Within r2SCAN meta-GGA, Mg5TiO4(BO3)2 (space group Pmc21) is found to have an effective mass of electrons along the crystallographic a axis of 1.6 m₀.
SrAt2·2H2O (space group C2/c) was studied in r2SCAN meta-GGA, where its electron effective mass along a direction 3° from [001] equals 0.22 m₀, its electron effective mass along [010] equals 0.23 m₀ and its effective mass of conduction electrons along a direction inclined 3° to the reciprocal lattice vector a* equals 0.24 m₀.
PbCdIn2Cl6 (space group P4mm) was studied in r2SCAN+rVV10, where its electron mass m* in the basal (ab) plane equals 0.58 m₀ and its c-axis electron effective mass equals 0.42 m₀.
RbTaH2Cl8 (space group P-1) was studied in r2SCAN+rVV10, where its effective electron mass at 8° to the a direction equals 2.7 m₀, its electron effective mass in a direction tilted 19 degrees from the perpendicular to the ab plane equals 4.7 m₀ and its effective mass of electrons (3° from the normal to the a–c plane) equals 21 m₀.